| crystal | system | functional | result |
|---|---|---|---|
| CH2C(O)CHCC(C)CC_ads on ruthenium (10-11) | - | rev-vdW-DF2 | net Bader charge on the adsorbate -2.04 e; work function change on adsorption (one adsorbate per 0.93 nm²) -0.40 eV; highest harmonic wavenumber of the adsorbate 3072 cm-1 |
| silicon adatom on silicon-precovered molybdenum (110) (16.9 × 10¹⁴ preadsorbed atoms/cm²) | surface cell area 1.12 nm² | rev-vdW-DF2 | net Bader charge on the adsorbate 0.27 e; work function change on adsorption 0.03 eV; highest harmonic wavenumber of the adsorbate 284 cm-1 |